We ran r²SCAN+SOC on WCrGe2Si2 (Amm2) ((001) plane strained biaxially by +3%, remaining dimensions unchanged) and found that its energy relative to the unstrained cell is 33.19 meV/atom and its mean in-plane stress, positive in tension is 12.16 GPa. We ran GGA-PBEsol on Sn4S3Se (Cmmm) ((001) biaxial strain, ε = +1.5%) and found that its energy relative to the unstrained cell is 3.549 meV/atom and its mean in-plane stress, positive in tension is 1.567 GPa.